amorphous SiO2 with 4.1 OH/nm², bis(ethylcyclopentadienyl)ruthenium adsorbed on a full inhibitor layer of (dimethylamino)dimethyl(3,3,3-trifluoropropyl)silane (bound by SiMe2(C2H4CF3)(NMe2) + H* → SiC5H10F3* + C2H7N; 2.1 per nm²), 1.45 nm² surface unit cell | r2SCAN+rVV10 (remark: not checked against measurements; one patch of a glass that a learned potential made; the slab has a lower form) | molecular adsorption energy (negative if bound) -0.81 eV
amorphous HfO2 with 6.7 OH/nm², reaction C5H9O2* + H2O → tBuCOOH + OH* at a full inhibitor layer of pivalic acid (bound by tBuCOOH + OH* → C5H9O2* + H2O; 3.3 per nm²), supercell area 1.19 nm², p_gas = 10 Pa | transition-state theory on rev-vdW-DF2//r2SCAN+rVV10 (remark: r2SCAN+rVV10 missed its lab check on layers' densities and losses; a higher saddle may lie on the way; one patch of a glass that a learned potential made) | log10 of the reverse rate constant in s⁻¹ (250 °C) 11.0 | log10 of the reaction probability per collision (250 °C) -5.9
bare Ru(0001) surface, reaction [C4H7O]* + HfCp2Me2 → Me* + [C4H7O]Hf(C5H5)2Me* (HfCp2Me2 = bis(cyclopentadienyl)dimethylhafnium) at a full inhibitor layer of butanal (bound by butanal → C4H7O* + ½ H2; 3.8 per nm²), less one molecule per cell,, supercell area 1.57 nm², p_gas = 10 Pa | transition-state theory on rev-vdW-DF2//r2SCAN+rVV10 (remark: not checked against measurements; from a constrained structure, not a true saddle; the product can fall back, so it assumes a further step that takes 1 s; with estimated vibrations) | log10 of the net rate per site in s⁻¹, ignoring competing reactions (150 °C) 4.0 | log10 of the net rate per site in s⁻¹, ignoring competing reactions (250 °C) 1.3 | log10 of the net rate per site in s⁻¹, ignoring competing reactions (350 °C) -1.3
bare W(110), reaction LaCp3 → C15H14La* + H* (by C-H scission; LaCp3 = tris(cyclopentadienyl)lanthanum) at a full inhibitor layer of aniline (bound by aniline → C6H6N* + ½ H2; 2.7 per nm²), 1.48 nm² cell, gas at 10 Pa | transition-state theory on rev-vdW-DF2//r2SCAN+rVV10 (remark: not checked against measurements; an unconfirmed saddle; the inhibitors move aside, over an unknown barrier; with estimated vibrations) | Arrhenius activation energy of the reaction from the adsorbed state (250 °C) 1.30 eV | log10 of the rate constant of the reaction from the adsorbed state in s⁻¹ (250 °C) 0.6 | log10 of the reverse rate constant in s⁻¹ (250 °C) 6.2 | log10 of the reaction probability per collision (250 °C) -8.0
bare TiN(100), (cyclopentadienyl)indium adsorbed on a full inhibitor layer of aniline (bound by aniline → C6H6N* + ½ H2; 4.5 per nm²), less one molecule per cell,, 1.78 nm² cell | rev-vdW-DF2//r2SCAN+rVV10 (remark: not checked against measurements; its electronic state is in doubt) | molecular adsorption energy (negative if bound) -0.45 eV